DFT results

- LaNiO2 (space group P4/mmm), -2.4% biaxial strain in the (001) plane, other dimensions held: hybrid DFT (HSE06) near-Fermi-level density of states (DOS, window half-width ≈ 0.2 eV) 0.079 states/eV per atom, spin polarisation near the Fermi level 66.54 %, largest single-site spin moment (m_max) 0.965 Bohr magnetons
- BaCuZnIn (space group R3m): PET-OMAD-S (machine-learned potential) lowest q = 0 optical phonon frequency ν_opt (minus sign if imaginary) 58.01 1/cm
- VFeSb (space group P6_3/mmc), -1.5% [1-100] uniaxial strain: WC near-Fermi-level density of states (DOS, window half-width ≈ 0.2 eV) 1.425 states/eV per atom
- MgHfIrTl (space group F-43m): hybrid DFT (HSE06) lowest q = 0 optical phonon frequency ν_opt (minus sign if imaginary) 120.5 1/cm